Task: estimate the PBE+D3(BJ) result for ordered Ge0.25Si0.75O2 (P3) (uniaxially strained by +0.8% along [0001]).
Answer: me* 0.62 mₑ

Task: estimate the r2SCAN meta-GGA result for TaAgK2S4 (Fddd) (remark: doubtful).
Answer: me* 1.57 mₑ

Q: What does DFT (PBE) give for BeCd3S2Se2 (P3m1)?
A: The me* is 0.13 mₑ.

Q: What does SCAN give for ordered WS1.25Se0.75 (Pm) (ε_biax = +1% in the (001) plane)?
A: The me* is 0.42 mₑ.

Q: What does GLLB-SC give for rutile hafnium dioxide (P4_2/mnm) (+3% strain along the [110] axis, no transverse cell relaxation)?
A: The me* is 0.84 mₑ.

Task: estimate the DFT (PBEsol) result for ordered Hf0.5Ti0.5O2 (Pmmm) (-3.6% strain along the [100] axis, no transverse cell relaxation) (remark: doubtful).
Answer: me* 0.82 mₑ

Q: What does DFT (PBEsol) give for ordered Rb0.4K0.6Cl (C2/m) (ε_biax = +1.2% in the (010) plane)?
A: The me* is 0.38 mₑ.

Q: What does DFT (PBEsol) give for elemental selenium (Se) (P3_121)?
A: The me* is 0.08 mₑ.